First-principles data

Calculations on a parallel bilayer of WS2 with its upper layer shifted 1/6 of the cell's long diagonal from AbA AbA stacking (at +1% biaxial strain, sites lettered from the bottom, anions in capitals, AbA BcB is at 1/3) with r²SCAN+rVV10 (remark: not checked against measurements) yield a ΔE relative to AbA BcB stacking of 42.92 meV per unit cell, a vertical separation between the closest atomic planes of neighboring layers of 3.470 Å and a Δφ (electrostatic potential in vacuum, above minus below) of -9.2 mV.

Calculations on a parallel bilayer of MoSe2 in AbA AbA stacking (at -2% biaxial strain, sites lettered from the bottom, anions in capitals) with r²SCAN+rVV10 (remark: not checked against measurements) yield a ΔE relative to AbA BcB stacking of 66.22 meV per unit cell and a vertical separation between the closest atomic planes of neighboring layers of 3.864 Å.